{"compound": "Si₄CSnGe₂", "space_group": "#8", "method": "HISS", "volume [Å³/atom]": 19}
{"compound": "GaAl3As3Bi", "space_group": "R3m", "method": "GFN1-xTB (tight binding)", "shear modulus (Hill average) [GPa]": 18.06, "Young's modulus (Hill average) [GPa]": 48.27, "elastic constant C11 [GPa]": 77.92, "elastic constant C12 [GPa]": 40.61, "elastic constant C13 [GPa]": 33.82, "elastic constant C33 [GPa]": 71.62}